DFT results

compound & symmetry & system & functional & remark & result \\
\hline
SnPbSSe & Pm, #6 & -1.5% strain applied along the [010] axis & LDA & doubtful: the k-points may have missed a band edge, or a crossing of bands & hole mass (harmonic mean over directions) 0.339 m_e \\
CdSnI4 & C2/m & - & GLLB-SC & - & hole mass (harmonic mean over directions) 0.876 m_e \\
TiSiO$_{4}$ & Cmmm, #65 & - & PBE & - & hole mass (harmonic mean over directions) 1.866 m_e \\
Sr$_{2}$HfTiO$_{6}$ & Amm2, #38 & +1.5% (001) biaxial strain & r2SCAN & doubtful & hole mass (harmonic mean over directions) 1.431 m_e \\
Cu$_{2}$CdMnCl$_{6}$ & R3, #146 & - & PBE & doubtful & hole mass (harmonic mean over directions) 1.666 m_e \\
YAl$_{3}$N$_{4}$ & Cmmm, #65 & - & PBE & - & hole mass (harmonic mean over directions) 0.457 m_e \\
Si$_{3}$GeN$_{4}$SeO & P1, #1 & -1.5% (100) biaxial strain & revTPSS & doubtful & hole mass (harmonic mean over directions) 1.484 m_e \\
YSc$_{2}$InN$_{4}$ & I4/mmm, #139 & - & LAK & doubtful & hole mass (harmonic mean over directions) 0.551 m_e \\
chalcopyrite AgInS$_{2}$ & - & (110) in-plane biaxial strain of -3%, no out-of-plane cell relaxation & PBEsol & - & hole mass (harmonic mean over directions) 0.167 m_e; energy relative to the unstrained cell 19.99 meV/atom; mean in-plane stress, positive in tension -4.748 GPa \\
Y$_{6}$GaAlN$_{8}$ & P3m1, #156 & - & PBE & - & hole mass (harmonic mean over directions) 0.491 m_e \\
Sn$_{2}$Ge$_{2}$SeS$_{2}$Te & Pm, #6 & +0.8% strain applied along the [001] axis & LDA & - & hole mass (harmonic mean over directions) 0.396 m_e \\
Ge$_{5}$Si$_{9}$ & R3m, #160 & - & RPBE & - & hole mass (harmonic mean over directions) 0.183 m_e \\
Cd$_{3}$HgZnSe$_{5}$ & Cm, #8 & - & PBE & - & hole mass (harmonic mean over directions) 0.109 m_e \\
LuNbO$_{4}$ & P-4m2, #115 & - & mBJ & doubtful & hole mass (harmonic mean over directions) 2.084 m_e \\
YScTa$_{2}$O$_{8}$ & P2, #3 & +1.6% (001) biaxial strain & GLLB-SC & doubtful & hole mass (harmonic mean over directions) 2.997 m_e \\
GeHf$_{2}$N$_{4}$ & I-42d, #122 & - & r2SCAN+rVV10 & - & hole mass (harmonic mean over directions) 0.852 m_e \\